DFT results

Q: What does r2SCAN+rVV10 give for rhombohedral B6MnTi2 (space group R-3m) (remark: doubtful)?
A: The alloy formation enthalpy from the P6/mmm parent compounds MnB2 and TiB2 is 60.39 meV atom⁻¹.